Computed values

rev-vdW-DF2//r2SCAN+rVV10 predicts that MoCl5 adsorbed on a full inhibitor layer of phenylphosphonic acid (bound by PhPO3H2 + OH* → PC6H6O3* + H2O; 3.4 per nm²) on amorphous SiO$_{2}$ surface bearing 4.1 OH groups per nm² (1.45 nm² cell) (remark: not checked against measurements; one patch of a glass that a learned potential made; the slab has a lower form) has a molecular adsorption energy (negative if bound) of -0.54 eV.